compound; symmetry; system; functional; remark; result
ZrMg2; I4/mmm; -; PBEsol; -; E_f 0.02 eV/atom
ordered LiGa0.9375Al0.0625O2; R-3m; -; r2SCAN; -; V/N 8.7 A^3/atom
La3CaH11; R3m; -; r2SCAN; -; V/N 11.8 A^3/atom
gallium-doped GeO2 with a dopant concentration of 10^16 cm⁻³, annealed at 1000 °C after growth at 1100 °C, an anion share of 1 and a hydrogen partial pressure of 10^0 bar; -; -; r²SCAN; hydrogen from H2 or its compound with the anion, whichever gives it the lower chemical potential; "300 K Fermi level 0.217 eV; log10 of the solid solubility limit in atoms/cm³ 20.53; chemical potential excess over saturation -2.18 eV"
AlSi5As8(001) slab; P-42m; -; r2SCAN; -; surface energy γ 0.54 J/m2
CuRaP; P63/mmc; -; r²SCAN+rVV10; -; "calculated density 7.26 g/cm3; cohesion energy 3.87 eV/atom; electronic DOS g(EF) 0.12 per eV per atom"
HfCl; R-3m; -; r²SCAN+rVV10; -; "calculated density 8.22 g/cm3; energy above the lowest-energy combination of other phases -125 meV atom⁻¹; electronic DOS g(EF) 0.18 per eV per atom"
K7LiSc8Cl16F16; C2; (11-1) surface; r2SCAN; -; surface energy γ 0.40 J/m2
InLiF4; Pbcn; -; r²SCAN+rVV10, averaged at 300 K; -; average effective mass of holes 9.36 m0
IrZnB; P4/nmm; -; r2SCAN; -; "calculated density 12.92 g/cm3; energy above the lowest-energy combination of other phases 20 meV atom⁻¹; cohesion energy 5.22 eV/atom; electronic DOS g(EF) 0.04 per eV per atom"
ZrRb2F6; P-3m1; -; r2SCAN; -; "calculated density 4.03 g/cm3; energy above the lowest-energy combination of other phases -12 meV atom⁻¹; cohesion energy 5.06 eV/atom"
spinel MoAg2O4; -; -; r2SCAN; -; magnetic moment per atom 0.00 μ_B/atom